Simulation summary

crystal & method & remark & E$_m$(Mn_Cu–V_Cu) along [1$\bar{1}$0] [eV] & E$_m$(Mn_Cu–V_Cu) along [33$\bar{2}$] [eV] \\
\hline
manganese diffusion along the Σ11 (113)[1$\bar{1}$0] symmetric tilt grain boundary in face-centered cubic copper & RPBE & the same calculation in r2SCAN missed its lab check & 0.43 & 0.83 \\